Calculated properties

Task: estimate the r²SCAN with half a core hole result for an O atom (neighbours Ga at 1.85 Å (which has 4 O), Zn at 1.99 Å (4 O), In at 2.07 Å (5 O)) in low-density a-InGaZnO₄ model with ρ = 4.75 g·cm⁻³ (defect-free, quenched sample 4, 1 eV broadening, energy scale calibrated to ZnO's measured peak) (remark: such values missed their lab check; a learned potential made the glass).
Answer: photon energy at which the O K-edge absorption cross section first reaches 0.25 Mb 531.71 eV, E_centroid (O K-edge XAS, 528–548 eV) 539.00 eV, location of the 1st of 3 maxima in the O K-edge absorption cross-section 533.3 eV, energy position of oxygen K-edge XANES peak 2 of 3 536.1 eV and O K-edge photoabsorption peak location (no. 3 of 3) 539.4 eV